Calculated properties

According to r2SCAN, cubic AlCuPdPt (space group F-43m, cubic) has an electrons per atom (filled shells, Pd 4d) of 9.4, a band centre from the Fermi level (filled shells, Pd 4d) of -3.63 eV, an electrons per atom (filled shells, Pt 5d) of 9.1, a band centre from the Fermi level (filled shells, Pt 5d) of -3.91 eV, an electrons per atom (filled shells, Cu 3d) of 9.8 and a band centre from the Fermi level (filled shells, Cu 3d) of -2.67 eV.
According to r²SCAN+rVV10, BaSrPb2I8 (space group P2/m) has an electrons per atom (filled shells, Ba 5p) of 6.0, a band centre from the valence band top (filled shells, Ba 5p) of -12.31 eV, an electrons per atom (filled shells, Pb 6s) of 2.0, a band centre from the valence band top (filled shells, Pb 6s) of -6.78 eV, an electrons per atom (filled shells, Pb 6p) of 1.5 and an electrons per atom (filled shells, I 5p) of 5.5.
At the r²SCAN+rVV10 level, monoclinic C12H16CaK2N12O16 (space group C2/m, monoclinic) shows an electrons per atom (filled shells, N 2p) of 4.0, a band centre from the valence band top (filled shells, N 2p) of -4.77 eV, an electrons per atom (filled shells, H 1s) of 0.4 and a band centre from the valence band top (filled shells, H 1s) of -7.09 eV.
According to r2SCAN, rhombohedral Mg2Rh4SnY (space group R-3m, rhombohedral) has an electrons per atom (filled shells, Y 4d) of 2.2, a band centre from the Fermi level (filled shells, Y 4d) of -2.67 eV, an electrons per atom (filled shells, Rh 4d) of 8.6, a band centre from the Fermi level (filled shells, Rh 4d) of -2.25 eV, an electrons per atom (filled shells, Sn 5s) of 1.3 and a band centre from the Fermi level (filled shells, Sn 5s) of -8.42 eV.
At the r2SCAN level, tetragonal Au2Cu5Pt (space group I4/mmm, tetragonal) shows an electrons per atom (filled shells, Pt 5d) of 9.3, a band centre from the Fermi level (filled shells, Pt 5d) of -3.25 eV, an electrons per atom (filled shells, Cu 3d) of 9.8, a band centre from the Fermi level (filled shells, Cu 3d) of -2.61 eV, an electrons per atom (filled shells, Au 5d) of 9.7 and a band centre from the Fermi level (filled shells, Au 5d) of -5.00 eV.
According to r²SCAN+rVV10, orthorhombic AsBa2PSi (space group Pmmn, orthorhombic) has an electrons per atom (filled shells, Ba 5p) of 6.0, a band centre from the Fermi level (filled shells, Ba 5p) of -13.76 eV, an electrons per atom (filled shells, Si 3p) of 3.0, an electrons per atom (filled shells, As 4s) of 1.7, a band centre from the Fermi level (filled shells, As 4s) of -10.41 eV and an electrons per atom (filled shells, As 4p) of 4.5.
According to r²SCAN+U, monoclinic RbCr(C2O4)2·2H2O (space group C2/m, monoclinic) has an electrons per atom (filled shells, Rb 4p) of 6.0, a band centre from the valence band top (filled shells, Rb 4p) of -8.35 eV, an electrons per atom (filled shells, Cr 3d) of 4.1, a band centre from the valence band top (filled shells, Cr 3d) of -2.17 eV, an electrons per atom (filled shells, H 1s) of 0.4 and a band centre from the valence band top (filled shells, H 1s) of -7.88 eV.
According to r²SCAN+rVV10, hexagonal BaIn2Sb2 (space group P63/mmc, hexagonal) has an electrons per atom (filled shells, Ba 5p) of 6.0, a band centre from the Fermi level (filled shells, Ba 5p) of -14.47 eV, an electrons per atom (filled shells, In 5s) of 1.2, a band centre from the Fermi level (filled shells, In 5s) of -6.30 eV, an electrons per atom (filled shells, In 5p) of 1.9 and an electrons per atom (filled shells, Sb 5s) of 1.6.
At the r2SCAN level, orthorhombic Ir3MgSc2 (space group Cmmm, orthorhombic) shows an electrons per atom (filled shells, Sc 3d) of 1.9, a band centre from the Fermi level (filled shells, Sc 3d) of -2.71 eV, an electrons per atom (filled shells, Ir 5d) of 8.2 and a band centre from the Fermi level (filled shells, Ir 5d) of -2.56 eV.
According to r2SCAN, monoclinic Ba5O6Y (space group C2/m, monoclinic) has an electrons per atom (filled shells, Ba 5p) of 5.8, a band centre from the Fermi level (filled shells, Ba 5p) of -14.03 eV, an electrons per atom (filled shells, Y 4d) of 1.3, a band centre from the Fermi level (filled shells, Y 4d) of -4.46 eV, an electrons per atom (filled shells, O 2p) of 5.2 and a band centre from the Fermi level (filled shells, O 2p) of -4.18 eV.
According to r2SCAN, tetragonal Rh2RuZr3 (space group P4/mmm, tetragonal) has an electrons per atom (filled shells, Zr 4d) of 2.9, a band centre from the Fermi level (filled shells, Zr 4d) of -3.10 eV, an electrons per atom (filled shells, Ru 4d) of 7.4, a band centre from the Fermi level (filled shells, Ru 4d) of -2.95 eV, an electrons per atom (filled shells, Rh 4d) of 8.3 and a band centre from the Fermi level (filled shells, Rh 4d) of -3.29 eV.
According to r2SCAN, cubic BaO6SnSrZr (space group F-43m, cubic) has an electrons per atom (filled shells, Ba 5p) of 5.9, a band centre from the valence band top (filled shells, Ba 5p) of -10.37 eV, an electrons per atom (filled shells, Zr 4d) of 1.9, a band centre from the valence band top (filled shells, Zr 4d) of -2.85 eV, an electrons per atom (filled shells, Sn 5s) of 0.6 and a band centre from the valence band top (filled shells, Sn 5s) of -6.19 eV.
According to r2SCAN, La3Ag2Al (space group P-3m1) has an electrons per atom (filled shells, Al 3p) of 2.2 and a band centre from the Fermi level (filled shells, Al 3p) of -1.28 eV.
According to r²SCAN+U, orthorhombic CrF11Sn2 (space group Iba2, orthorhombic) has an electrons per atom (filled shells, Cr 3d) of 3.8, a band centre from the valence band top (filled shells, Cr 3d) of -2.11 eV, an electrons per atom (filled shells, Sn 5s) of 0.5, a band centre from the valence band top (filled shells, Sn 5s) of -7.37 eV, an electrons per atom (filled shells, Sn 5p) of 0.7 and a band centre from the valence band top (filled shells, Sn 5p) of -4.92 eV.
At the r2SCAN level, monoclinic AlNaO5U (space group C2/c, monoclinic) shows an electrons per atom (filled shells, O 2p) of 4.8 and a band centre from the valence band top (filled shells, O 2p) of -1.97 eV.
At the r2SCAN level, orthorhombic F7Pb2Rb (space group Cmmm, orthorhombic) shows an electrons per atom (filled shells, Rb 4p) of 6.0, a band centre from the Fermi level (filled shells, Rb 4p) of -9.43 eV, an electrons per atom (filled shells, Pb 6s) of 1.4, a band centre from the Fermi level (filled shells, Pb 6s) of -6.00 eV, an electrons per atom (filled shells, Pb 6p) of 0.7 and a band centre from the Fermi level (filled shells, Pb 6p) of -5.06 eV.
According to r²SCAN+U, monoclinic Ca2NiO6Sb (space group P21/m, monoclinic) has an electrons per atom (filled shells, O 2p) of 5.2 and a band centre from the Fermi level (filled shells, O 2p) of -2.34 eV.
At the r²SCAN+U level, CuF2 (space group Cmmm) shows an electrons per atom (filled shells, Cu 3d) of 9.1, a band centre from the valence band top (filled shells, Cu 3d) of -2.62 eV, an electrons per atom (filled shells, F 2p) of 5.7 and a band centre from the valence band top (filled shells, F 2p) of -2.51 eV.
According to r2SCAN, hexagonal La2P2PdRh (space group P-6m2, hexagonal) has an electrons per atom (filled shells, Pd 4d) of 9.2, a band centre from the Fermi level (filled shells, Pd 4d) of -3.45 eV, an electrons per atom (filled shells, P 3p) of 3.8 and a band centre from the Fermi level (filled shells, P 3p) of -3.21 eV.
According to r2SCAN, Ba3InSi (space group C2/m) has an electrons per atom (filled shells, Si 3p) of 3.6 and a band centre from the Fermi level (filled shells, Si 3p) of -2.16 eV.
According to r2SCAN, rhombohedral LaS2Y (space group R-3m, rhombohedral) has an electrons per atom (filled shells, La 5d) of 2.2, an electrons per atom (filled shells, La 4f) of 0.2, a band centre from the Fermi level (filled shells, La 4f) of -2.39 eV, an electrons per atom (filled shells, Y 4d) of 2.0, an electrons per atom (filled shells, S 3p) of 4.6 and a band centre from the Fermi level (filled shells, S 3p) of -5.06 eV.
According to r2SCAN, fluorite-type ScH2 (space group Fm-3m) has an electrons per atom (filled shells, Sc 3d) of 2.0, a band centre from the Fermi level (filled shells, Sc 3d) of -2.95 eV, an electrons per atom (filled shells, H 1s) of 1.2 and a band centre from the Fermi level (filled shells, H 1s) of -5.45 eV.
At the r2SCAN level, orthorhombic Co3Ga3V2 (space group Immm, orthorhombic) shows an electrons per atom (filled shells, V 3d) of 4.0, a band centre from the Fermi level (filled shells, V 3d) of -1.78 eV, an electrons per atom (filled shells, Co 3d) of 7.9, a band centre from the Fermi level (filled shells, Co 3d) of -2.04 eV, an electrons per atom (filled shells, Ga 4s) of 1.1 and a band centre from the Fermi level (filled shells, Ga 4s) of -7.63 eV.
According to r²SCAN+rVV10, monoclinic C11H14N2O4S (space group P21, monoclinic) has an electrons per atom (filled shells, C 2p) of 2.8, a band centre from the valence band top (filled shells, C 2p) of -5.41 eV, an electrons per atom (filled shells, H 1s) of 0.6, a band centre from the valence band top (filled shells, H 1s) of -6.47 eV, an electrons per atom (filled shells, O 2p) of 4.6 and a band centre from the valence band top (filled shells, O 2p) of -4.52 eV.